compound  space group  system  theory  remark  defect formation enthalpy ΔH$_f$ [eV]
Ti$_5$Te$_4$  #87  neutral Ti interstitial, supercell size: 27 atoms, chemical potential limit: Te-rich  GGA-PBE  -  2.88
Al$_5$Ga$_2$As$_5$Sb$_2$  #160  neutral Sb-on-Al antisite (site 3 of 5), 42-atom supercell, elemental reference states  GGA-PBEsol  -  2.32
Na2SeO4  Fddd  neutral Na interstitial, 28-atom cell, from the pure elements  GGA-PBE  -  0.42
alpha-MoCl$_3$  -  neutral Mo interstitial, supercell size: 32 atoms, chemical potential limit: Cl-rich  rVV10  -  7.63
ordered In$_{0.5}$Ga$_{0.25}$Al$_{0.25}$Sb  #160  neutral Ga-site vacancy, 32-atom supercell, elemental reference states  GGA-PBE  doubtful: it includes the strain energy of another functional's geometry  1.45
ScCu2N2I  P-6m2  neutral Sc vacancy, 24-atom cell, from the pure elements  PET-MAD-S 1.6 (machine-learned potential)  -  4.81
MgSiO$_3$  #12  neutral O-site vacancy (next to 1 Si), 30-atom supercell, elemental reference states  MACE-MPA-0 (machine-learned potential)  -  6.35
PbBaSO$_6$  #216  neutral Ba-site vacancy, 36-atom supercell, elemental reference states  r2SCAN+rVV10  doubtful: it includes the strain energy of another functional's geometry  8.40